First-principles data

A neutral Vac_Si center in a sheet of HgSiCSe (under +1.5% of biaxial strain in its plane, 36-atom cell, from the pure elements) was studied in revPBE+D3(BJ) (remark: doubtful: it includes the strain energy of another functional's geometry), where its E_form equals 0.38 eV.
Within MACE-MPA-0+D3(BJ) (machine-learned potential), a neutral Vac_S center in Zn2SSe (#115) (32-atom cell, from the pure elements) is found to have an E_form of 3.99 eV.
A neutral Se_Cu center (site 1 of 3) in CuNiSe2 (#156) (36-atom cell, from the pure elements) was studied in LDA (remark: doubtful: it includes the strain energy of another functional's geometry), where its E_form equals 0.79 eV.
A neutral Li vacancy (site 2 of 3) in Li2MgSi (P-43m) (32-atom cell, from the pure elements) was studied in PBEsol, where its E_form equals 0.74 eV.
Within PBE, a neutral Re vacancy in Re3As2S3 (P-62m) (24-atom cell, from the pure elements) (remark: doubtful: it includes the strain energy of another functional's geometry) is found to have an E_form of -1.19 eV.
Within LDA, a neutral Si vacancy (site 4 of 6) in Si6Ge5Sn (P1) (24-atom cell, from the pure elements) (remark: doubtful) is found to have an E_form of 1.90 eV.
Within PET-MAD-S 1.6 (machine-learned potential), a neutral Vac_C center in Ta3CN2 (#187) (24-atom cell, from the pure elements) is found to have an E_form of 2.12 eV.
A neutral Vac_Se center (site 3 of 3) in Ga4Se3S (#156) (under -2.4% of biaxial strain in the (0001) plane, 32-atom cell, from the pure elements) was studied in PBE+D4 (remark: doubtful: it includes the strain energy of another functional's geometry), where its E_form equals 2.57 eV.
A neutral O_i center in Pb2TiSnO6 (#107) (30-atom cell, from the pure elements) was studied in PBEsol, where its E_form equals 3.52 eV.
A neutral Vac_Mo center in W3MoB8 (#156) (48-atom cell, from the pure elements) was studied in optB88-vdW (remark: doubtful: it includes the strain energy of another functional's geometry), where its E_form equals 2.33 eV.
Within r2SCAN, a neutral Pd vacancy (next to 3 Ca and 6 Pb) in CaPdPb (P-62m) (27-atom cell, from the pure elements) is found to have an E_form of 1.26 eV.
A neutral Vac_Zn center in ZnO (zinc(II) oxide) (#160) (under +1% of biaxial strain in the (111) plane, 32-atom cell, O-rich) was studied in PBE, where its E_form equals 2.43 eV.
A neutral Vac_Te center (next to 3 Tl) in TlGaGe2Te2 (#160) (24-atom cell, from the pure elements) was studied in PET-OMat-S+D3(BJ) (machine-learned potential), where its E_form equals 0.75 eV.
Within PBEsol, a neutral Vac_Se center in Li2In2SeS3 (#5) (48-atom cell, from the pure elements) is found to have an E_form of 1.97 eV.
Within PET-OMat-S (machine-learned potential), a neutral Vac_Ge center (site 1 of 3) in Si4Ge3Sn (#6) (under +0.75% of biaxial strain in the (100) plane (on the ordered crystal's own axes), 32-atom cell, from the pure elements) is found to have an E_form of 1.68 eV.
Within LAK, a neutral Ga-on-As antisite (next to 3 Ga and 1 In) in InGa2As3 (P3m1) (24-atom cell, from the pure elements) (remark: doubtful: it includes the strain energy of another functional's geometry) is found to have an E_form of 1.97 eV.
Within r2SCAN, a neutral Ti-on-Ge antisite in Ti2SiGe (C2/m) (under +2.4% of biaxial strain in the (001) plane (on the ordered crystal's own axes), 36-atom cell, from the pure elements) is found to have an E_form of -0.65 eV.
Within r2SCAN, a neutral C vacancy (site 2 of 4) in NbSi3C4 (P3m1) (32-atom cell, from the pure elements) is found to have an E_form of 2.32 eV.
A neutral Vac_Zn center (site 3 of 4) in CdZn4O5 (#8) (30-atom cell, from the pure elements) was studied in LDA (remark: doubtful: it includes the strain energy of another functional's geometry), where its E_form equals 6.24 eV.
Within SevenNet-0 (machine-learned potential), a neutral Ir_V center in VIr3 (#139) (32-atom cell, Ir-rich) is found to have an E_form of 0.28 eV.
Within SevenNet-0+D3(BJ) (machine-learned potential), a neutral O vacancy (6-fold site) in BaSrTi2O6 (R3m) (30-atom cell, from the pure elements) is found to have an E_form of 5.12 eV.
Within PBE, a neutral Si_Ge center in Pt2GeSi (#51) (32-atom cell, from the pure elements) (remark: doubtful: it includes the strain energy of another functional's geometry) is found to have an E_form of -0.76 eV.
A neutral Vac_Ni center in NiBrI (#160) (24-atom cell, from the pure elements) was studied in PBE+D3(BJ), where its E_form equals 0.83 eV.
Within PBEsol, a neutral Vac_Nb center (site 1 of 2) in ZrNb3C4 (#166) (32-atom cell, from the pure elements) is found to have an E_form of 6.27 eV.
Within PBE+D3, a neutral O_i center in Te (tellurium) (#5) (under -2% of biaxial strain in the (11-20) plane, 24-atom cell, from the pure elements) (remark: doubtful: it includes the strain energy of another functional's geometry) is found to have an E_form of -0.11 eV.
A neutral O_i center in rutile stannic oxide (under +3% of biaxial strain in the (001) plane, 24-atom cell, O-rich) was studied in r2SCAN (remark: doubtful: it includes the strain energy of another functional's geometry), where its E_form equals 2.08 eV.
Within rev-vdW-DF2, a neutral S interstitial in W2S2SeTe (P3m1) (24-atom cell, from the pure elements) (remark: doubtful: the cells may differ in a second way, such as a distortion that only some of them made, so their differences needn't come from the stated change) is found to have an E_form of 0.87 eV.
A neutral Mo vacancy in W3Mo (Cmmm) (36-atom cell, W-rich) was studied in PBE, where its E_form equals 3.20 eV.
Within r2SCAN, a neutral Vac_Zn center in double perovskite Ba2ZnMoO6 (40-atom cell, from the pure elements) is found to have an E_form of 6.50 eV.
Within RPBE, a neutral Al_Mg center in MgAl2 (#139) (27-atom cell, Mg-rich) is found to have an E_form of -0.05 eV.
Within PET-OMat-S (machine-learned potential), a neutral Vac_Te center (site 1 of 4) in MgZn2Te3 (#115) (24-atom cell, from the pure elements) is found to have an E_form of 2.87 eV.
A neutral Vac_Zn center in ZnS (zinc(II) sulfide) (#119) (under -1.2% of biaxial strain in the (001) plane, 32-atom cell, S-rich) was studied in SevenNet-l3i5 (machine-learned potential), where its E_form equals 2.06 eV.